Calculated properties

r2SCAN+U shifted to the HSE06 gap run on monoclinic SrV₄O₈ [C2/m] finished: refractive index at long wavelengths = 2.25, electronic permittivity = 5.08, refractive index at 589 nm = 2.50, birefringence at long wavelengths = 0.627, birefringence at 589 nm = 1.437, onset of direct absorption at 1 per μm = 1.75 eV